{"formula": "H-saturated Si(100)-2×1 (two H per dimer, one on each Si)", "case": "band of the wag of CH2 bonded to two C (one mode per cell) at the reacting site after the step Si-H* + Si(nPr)(OMe)3 → Si-Si(nPr)(OMe)2* + MeOH, simulation cell of 1.2 nm²", "xc": "rev-vdW-DF2", "remark": "the product may have lower forms", "harmonic wavenumber [cm-1]": 1316}
{"formula": "hydroxylated α-cristobalite SiO2(101) (single silanols, 4.9 OH/nm²)", "case": "band of the symmetric C-H stretch of CH2 bonded to C and N (the higher in wavenumber of 2 such; one mode per cell) at the reacting site after the step O-H* + Hf(NEtMe)4 → O-Hf(NEtMe)3* + HNEtMe, simulation cell of 1.6 nm²", "xc": "rev-vdW-DF2", "remark": "such values missed their lab check in r2SCAN+rVV10; the product may have lower forms", "harmonic wavenumber [cm-1]": 2862}